HSE06 predicts that SnLi2TeO6 [R3] has a formation energy per atom of -1.58 eV/atom.
HSE06 predicts that Nb2O5 [P2] has a formation energy per atom of -2.71 eV/atom. Experiment gives Nb2O5 (phase not stated) a formation enthalpy of -463.2 kcal/mol (298 K).
r²SCAN+rVV10 gives Li11Si6As5Te22 [P1] a formation energy per atom of -0.45 eV/atom.
r²SCAN predicts that Heusler InCu2Dy has a formation energy per atom of -0.38 eV/atom.
PBEsol gives wurtzite MgS [P63mc] a formation energy per atom of -1.42 eV/atom. Experimentally, MgS (niningerite, Fm-3m) has a formation enthalpy of -1.8 eV/atom (298.15 K).
r²SCAN predicts that ZnMgP2 [P4/mmm] has a formation energy per atom of -0.06 eV/atom.
r²SCAN+rVV10 predicts that Cs2K8U5O20 [P-1] (no spin) has a formation energy per atom of -2.86 eV/atom.
r²SCAN+rVV10 gives TaNbN2Cl2 [Pmm2] a formation energy per atom of -1.42 eV/atom.
rev-vdW-DF2 predicts that AsTeCl [C2/m] has a formation energy per atom of -0.36 eV/atom.
r²SCAN predicts that TlAsTe2 [Cc] has a formation energy per atom of -0.13 eV/atom.
r²SCAN+rVV10 predicts that ScLuAg2O4 [R-3m] has a formation energy per atom of -2.50 eV/atom.
r²SCAN+rVV10 predicts that NiTiMg2H6 [P4/mmm] has a formation energy per atom of -0.28 eV/atom.
r²SCAN gives Na3Al2As3 [Cmcm] a formation energy per atom of -0.61 eV/atom.
r²SCAN gives Be2IrB2 [I4/mmm] (spin-restricted) a formation energy per atom of 0.13 eV/atom.
rev-vdW-DF2 predicts that Rb2O [P42/mnm] has a formation energy per atom of -1.01 eV/atom. When Rb2O (Fm-3m) is measured, the formation enthalpy is -78.9 kcal/mol, or -1.14 eV/atom (marked doubtful in source).
r²SCAN gives LiTlO2 [R-3m] a formation energy per atom of -1.23 eV/atom.